Computed values

crystal & symmetry & case & method & longest Ge–neighbour distance in the first coordination sphere [Å] & relative change in the (010) interplanar spacing [%] \\
\hline
Ge$_3$La$_3$Ru$_2$ & C2/m & -1% biaxial strain in the (010) plane & r2SCAN & 3.698 & 0.412 \\